{"formula": "amorphous InGaZnO4 (a-InGaZnO4)", "case": "Ga atom (bonded to 5 O; 3.92 Å from the defect) at an O vacancy holding one H (charge -1; as H on metal; the missing O was bonded to 2 Ga and 1 Zn; nearest metals Ga at 1.6 Å, Zn at 1.6 Å, Ga at 1.9 Å, Zn at 3.6 Å and Ga at 3.8 Å)", "xc": "r2SCAN meta-GGA", "remark": "such values missed their lab check; a learned potential made the glass; metals trap two of the electrons, and in HSE06 such forms are almost never as stable as charge +1; includes a lasting rearrangement of the glass", "⁷¹Ga quadrupole coupling constant (C_Q) [MHz]": -16.1, "asymmetry parameter of the nuclear quadrupole interaction": 0.45}